{"formula": "ordered PdIn0.5Al0.5", "sg": "P6_3/mmc", "xc": "MACE-MPA-0 (machine-learned potential)", "volume [Å3/atom]": 17.4}